DFT results

clean 2×1 Si(001) with all top-layer sites occupied by antimony, neutral S atom on Si's site, 2.36 nm² simulation cell by HSE06-D3(BJ)//r2SCAN+rVV10 (remark: r2SCAN+rVV10 missed its lab check; may include the trapping of the dopant's carrier) → segregation energy from the ninth atomic layer to the fourth atomic layer (under a dimer row) (negative if favourable) -0.03 eV, segregation energy from the ninth atomic layer to the sixth atomic layer (negative if favourable) -0.04 eV